Calculated properties

crystal	space group	case	theory	Seebeck coefficient at 600 K and an electron concentration of 10²⁰ cm⁻³ with a scattering rate proportional to the density of states [μV K⁻¹]	Seebeck coefficient at 600 K and a hole concentration of 10²⁰ cm⁻³ (scattering rate proportional to the DOS) [μV K⁻¹]
LuCuTe2	Pnma	temperature: 600, bands: hse06, doping: 20	Boltzmann transport with scattering in proportion to the density of states (r²SCAN's bands fitted to HSE06's, with spin-orbit coupling)	-154	71
hexagonal Li3P	-	temperature: 600, doping: 20	scattering in proportion to the density of states in r²SCAN with spin-orbit coupling	-88	226